Calculated properties

Mo$_2$Pd$_5$Ir (#38), strained +2.25% in shear between [100] and [001] / SevenNet-0 (machine-learned potential) (remark: without LO-TO splitting) / top zone-centre optical mode: 201 cm⁻¹
Fe$_2$RuZn$_3$ (#123) / HSEsol (remark: doubtful: the cell isn't fully relaxed) / atomic volume: 13.2 Å^3/atom